{"compound": "interstitial F at the coincidence interface of tetragonal MoSi2(110) with two sheets of graphene", "system": "0.71 nm² per solute atom, 4:13 coincidence of surface unit cells, 13.9° in-plane rotation, strain in graphene of 2.1% and 1.8%", "method": "r2SCAN+rVV10", "remark": "not checked against measurements; an idealized interface, with no sites tried inside the graphene", "E_seg,min (bulk interstitial reference in MoSi2, negative = bound) [eV]": -5.51}